Calculated properties

Ca2NF [Fd-3m], (001) surface, 7.4 Å film; HSE06 hybrid DFT; theoretical direct band gap: 2.025 eV